crystal & space group & theory & result \\
\hline
YPd$_4$Ga$_6$ & No. 187 & r2SCAN & elastic constant C$_{11}$ 149 GPa; elastic constant C$_{12}$ 112 GPa; elastic constant C$_{13}$ 108 GPa; elastic constant C$_{33}$ 164 GPa; elastic constant C$_{44}$ 36.8 GPa \\
La3Pt4Zn7 & C2/m & r2SCAN & elastic constant C$_{46}$ 2.3 GPa \\
SrNiSn & No. 12 & r2SCAN & elastic constant C$_{11}$ 66.6 GPa; elastic constant C$_{12}$ 27.1 GPa; elastic constant C$_{13}$ 22.0 GPa; elastic constant C$_{22}$ 121 GPa; elastic constant C$_{23}$ 21.3 GPa; elastic constant C$_{33}$ 60.9 GPa \\
Sc2Pt9In & P4/mmm & r2SCAN & elastic constant C$_{11}$ 309 GPa; elastic constant C$_{12}$ 174 GPa; elastic constant C$_{13}$ 174 GPa; elastic constant C$_{33}$ 304 GPa; elastic constant C$_{44}$ 101 GPa; elastic constant C$_{66}$ 107 GPa \\
half-Heusler ErNiSb & No. 216 & r2SCAN & elastic constant C$_{11}$ 213 GPa; elastic constant C$_{12}$ 48.3 GPa; elastic constant C$_{44}$ 57.4 GPa \\
HfTi$_3$Bi$_2$As$_2$ & No. 156 & r2SCAN & elastic constant C$_{11}$ 163 GPa; elastic constant C$_{12}$ 69.1 GPa; elastic constant C$_{13}$ 80.9 GPa; elastic constant C$_{33}$ 168 GPa; elastic constant C$_{44}$ 96.2 GPa; elastic constant C$_{14}$ -2.9 GPa \\
YMoSi & Pnma & r2SCAN & elastic constant C$_{44}$ 102 GPa; elastic constant C$_{55}$ 74.4 GPa; elastic constant C$_{66}$ 97.3 GPa \\
Sc2BiTe & R3m & r2SCAN+rVV10 & elastic constant C$_{11}$ 104 GPa; elastic constant C$_{12}$ 36.9 GPa; elastic constant C$_{13}$ 47.8 GPa; elastic constant C$_{33}$ 115 GPa; elastic constant C$_{44}$ 44.0 GPa; elastic constant C$_{14}$ -9.8 GPa \\